DFT results

Within LDA, EuScAl8 (C2/m) is found to have a shortest Eu–neighbor distance in the first coordination shell of 3.241 Å and a first-shell Eu bond distance (max.) of 3.608 Å.